Simulation summary

Ba2GaO3Cl (P4/nmm, no. 129) by GGA-PBEsol → softest optical mode frequency at q = 0 (negative if unstable) 41.05 cm-1, one-third of the trace of the high-frequency dielectric tensor 4.323, long-wavelength refractive index n_∞ averaged over polarisation directions 2.079, Δn (n_e − n_o) -0.079
RbNaPdC2 (P3m1) by LDA → E_f 0.15 eV/atom
NiCuGa (Amm2) by r²SCAN → softest optical mode frequency at q = 0 (negative if unstable) 64.88 cm-1
Ga2AlP2As (Cm, no. 8), [100] axis strained uniaxially by +1.6% by PET-OMAD-S (machine-learned potential) → elastic strain energy 1.823 meV atom⁻¹, σ (uniaxial, tension positive) 1.760 GPa
delafossite AgInO2, uniaxially strained by +2.4% along [1-100], zero transverse strain by GGA-PBEsol → elastic strain energy 4.342 meV atom⁻¹, σ (uniaxial, tension positive) 3.884 GPa
GeTe3 (P4/mmm) by MS-PBEl → E_f 0.03 eV/atom
MnPd2In (Fm-3m, no. 225) by HISS → average DOS within approximately ±0.2 eV of the Fermi level 0.309 states/eV per atom, spin polarization P close to the Fermi level -12.71 %, largest single-site spin moment (m_max) 4.619 μB [observed: ordered moment = 4.3 μB (cubic, for Mn, 4.2 K)]
SnGeSi4 (P3m1, no. 156) by optB88-vdW → calculated lowest direct bandgap 0.291 eV